Calculated properties

- Fr1 I3 Yb1 (#63): r2SCAN+rVV10 principal component of the electric field gradient at the francium site 13.1 ×10²¹ V/m², EFG asymmetry parameter η at the Fr site 0.17, principal component of the electric field gradient at the ytterbium site 2.26 ×10²¹ V/m², EFG asymmetry parameter η at the Yb site 0.70
- K4Np3PuS8 (R-3m): r2SCAN+rVV10 calculated E_gap 0.39 eV
- Sc8Sb (I4/mmm): r²SCAN Bader partial charge averaged over Sb sites -2.29 e
- Al3 Sb3 Y10 (#189): r²SCAN number of electrons in occupied 4d states per Y atom 2.0, mean energy of the filled yttrium 4d states measured from the Fermi level -1.58 eV, number of electrons in occupied 3p states per Al atom 2.6, mean energy of the filled aluminum 3p states measured from the Fermi level -1.27 eV, number of electrons in occupied 5s states per Sb atom 1.5, mean energy of the filled antimony 5s states measured from the Fermi level -9.89 eV
- Bi1 In1 Se5 Sn2 (#36): r2SCAN+rVV10 electron effective mass along the a axis 0.17 m0, electron effective mass along the b axis 0.62 m0, m_e*[001] 0.71 m0
- KAg2TaSe4 (Ama2): r2SCAN+rVV10 electron effective mass m* 1.40 m0
- La1 Pd1 Y1 Zn1 (#38): r²SCAN imaginary dielectric function ε_2 (interband only) at 0.5 eV 85, imaginary dielectric function ε_2 (interband only) at 0.75 eV 52, imaginary dielectric function ε_2 (interband only) at 1 eV 36, imaginary dielectric function ε_2 (interband only) at 1.25 eV 26, imaginary dielectric function ε_2 (interband only) at 1.5 eV 20, imaginary dielectric function ε_2 (interband only) at 2 eV 10
- Zr4IrAl (I422): r²SCAN product of resistivity and electron mean free path along the least favourable axis 42.3 ×10⁻¹⁶ Ω m²